PBEsol+D3(BJ) run on CsCaBr2Cl (#65) finished: atomic volume = 31.5 Å³/atom
PET-OMAD-S (machine-learned potential) run on La2AgIn3 (#156) finished: lowest zone-center optical phonon frequency (negative if imaginary) = 75.68 1/cm